Calculations on Ag2CdSnSeS3 in Cm with HSE yield a minimum anti-site pair energy of 0.22 eV.